Simulation summary

Q: What does r²SCAN+rVV10//rev-vdW-DF2 give for the reaction Al(C2H5)3* → Al(C2H5)2* + C2H5* on Al/Ni-terminated NiAl(110) precovered with 4.3 CO per nm² (surface cell area 0.94 nm²) (remark: the same calculation in rev-vdW-DF2 missed its lab check on clean surfaces' barriers)?
A: The energy of the transition state relative to the gas-phase reactant is -1.26 eV and the energy of the transition state less that on the clean surface, both relative to the gas is -0.08 eV.

Q: What does r²SCAN on r²SCAN+rVV10 geometries give for a substrate-free HfO$_2$ film with a thickness of 4 cation layers, cut parallel to the (110) plane of the polar Pca21 crystal (polar c axis, bare surfaces) (remark: not checked against measurements)?
A: The surface energy (mean of both faces) is 1.7 J/m2, the energy relative to the bulk monoclinic (P21/c) phase is 1054.2 meV per cation, the energy of the crystal that it was cut from relative to the bulk monoclinic (P21/c) phase is 61.7 meV per cation and the magnitude of the difference between its faces' vacuum levels is 0.00 eV.

Q: What does r²SCAN with HSE06 band edges give for a $\mathrm{B_{Ti}}$ center in tetragonal BaTiO$_3$ (remark: the perfect host is probably unstable at 0 K; the host's gap is unsure; the carriers probably lie mostly on the host's atoms; this method missed its lab check)?
A: The transition level above valence band (+3/+2) is 0.41 eV and the transition level below conduction band (+3/+2) is 2.90 eV.

Q: What does r²SCAN on HSE06 geometries give for the $\mathrm{H_{i}}$-$\mathrm{C_{i}}$ associate in diamond (C) (charge 0, spin 1/2, about Cs symmetry, nucleus: C with 4 C at 1.42 to 1.61 Å, 1.42 Å from the atom with the most spin)?
A: The net spin on the atom (in its Voronoi cell) is -0.008 electrons.

Task: estimate the r²SCAN on r²SCAN+rVV10 geometries result for a surface Ru atom (bonded to 9 Ru, and to Cl of the adsorbate; 1.2 Å below the adsorbate-free surface's top heavy atom; one of 5 alike) beside reacted TiCl4 (split into Cl3Ti (on O and Ru) and Cl (on Ru)) on Ru(0001), with a quarter layer of O in hcp hollows (2×2) (coverage 0.99 per nm²) (remark: other products may be lower).
Answer: Bader charge of Ru (ground state) 0.12 e, Bader charge of Ru (with the core hole, counting its charge) -0.18 e and range of the initial-state Ru 3d5/2 shifts over the like atoms (highest less lowest) 0.24 eV

Task: estimate the PBE0-D3(BJ)/SMD//B3LYP-D4 result for the nucleophilic cleavage by F⁻ of the Si–N bond in the Si(NH$_2$)$_2$F-NHSiH$_3$ cluster model of Si3N4 in aqueous media (3 added explicit waters, c(etchant) = 1 mol/L, along the associative path) (remark: this method missed its lab check).
Answer: Gibbs energy of the third intermediate relative to the separated reactants (adduct, 25 °C) 36.0 kJ/mol, Gibbs energy of the fourth transition state relative to the separated reactants (H transfer, 25 °C) 50.2 kJ/mol, Gibbs energy of the fourth intermediate relative to the separated reactants (adduct, 25 °C) 52.9 kJ/mol, Gibbs energy of the fifth transition state relative to the separated reactants (Si-N breaks, 25 °C) 69.6 kJ/mol and Gibbs energy of the product complex relative to the separated reactants (25 °C) -6.6 kJ/mol

Q: What does DD-RSH-CAM give for a $\mathrm{Si_{i}}$ center in diamond-cubic Ge (Fd$\bar{3}$m) (remark: an unsure finite-size correction; a charge may not be stable; a lower state may be missing; spin-orbit coupling matters here, and is left out; this method missed its lab check)?
A: The transition level above valence band (+2/0) is 0.25 eV and the transition level below conduction band (+2/0) is 0.46 eV.

Q: What does ωB97M-V//ωB97X-D3(BJ) give for gaseous SeBr⁺ (cation of: selenium monobromide)?
A: The ground-state spin multiplicity is 3.

Q: What does r²SCAN+rVV10 give for a top Zr atom (originally bonded to 6 F) carrying 1 I (the surface has 1 F fewer) on β-ZrF4(-111) (1.80 nm² cell)?
A: The Bader charge of the Zr atom is 2.71 e, the outward displacement of the Zr atom is 0.02 Å, the length of the Zr atom's shortest bond to the surface is 1.99 Å and the number of the Zr atom's remaining bonds to the surface is 5.

Q: What does HSE06 (partly with r²SCAN force constants) + T-matrix and Boltzmann transport give for B on O's site in MgO (Fm-3m) (charge +3, B relaxed off the site, like an interstitial beside a vacancy, no free-carrier scattering, 1e20 defects/cm³) (remark: the same calculation in r2SCAN missed its lab check on dopants that give free carriers; the defect's scattering is probably a little low)?
A: The lattice thermal conductivity at 200 K is 49.5 W/(m K), the lattice thermal conductivity at 400 K is 27.8 W/(m K) and the lattice thermal conductivity at 600 K is 19.3 W/(m K).

Q: What does r²SCAN on PBEsol geometries give for randomly distributed Al vacancies in tetragonal Al$_3$Nb (I4/mmm) (D0_22 phase, defects on 8% of Al sites, or 6.2 per 100 total sites)?
A: The rough share of the projected density of states at the Fermi level (on Al) is 8 % and the rough share of the projected density of states at the Fermi level (on Nb) is 92 %.

Q: What does RPBE//rev-vdW-DF2 give for Ti(C6H6)(NH3) adsorbed on N/Ti-terminated TiN(100) (remark: the same calculation in rev-vdW-DF2 missed its lab check)?
A: The formation energy (against Ti(s), CH4(g), NH3(g) and H2(g)) is 7.67 eV.